Simulation summary

With r2SCANh, we obtain for Sc6UO12 [R-3, rhombohedral] a calculated minimum direct band gap of 3.370 eV.
With GW (G0W0 from r2SCAN), we obtain for HgGaCl4 [P-1, triclinic] (ε_[100] = -1.2%, uniaxial) a calculated minimum direct band gap of 5.366 eV.
With DD-RSH-CAM, we obtain for double perovskite LiLa2TaO6 a calculated minimum direct band gap of 6.973 eV.
With evGW0@r2SCAN, we obtain for CdIn2SiO6 [R3, rhombohedral] (ε_[0001] = +4.5%, uniaxial) a calculated minimum direct band gap of 2.777 eV.
When unstrained Bi2O3 (β, tetragonal, P-421c) is measured, the band gap is 2.58 eV. With OFR2, we obtain for ε-Bi2O3 ((001)-plane biaxial strain: -3.6%) a calculated minimum direct band gap of 2.019 eV.
Calculations on Pb3Hg2Se2Te3 [R3m, rhombohedral] with DFT-r2SCAN (remark: doubtful: the gap is so narrow that the bands may be crossed or inverted) yield a calculated minimum direct band gap of 0.570 eV.
With DFT-HSE06, we obtain for Ga2AlPTe3 [Cm] a calculated minimum direct band gap of 0.417 eV.
With TASK, we obtain for Ga4P3As [R3m, rhombohedral] a calculated minimum direct band gap of 2.192 eV.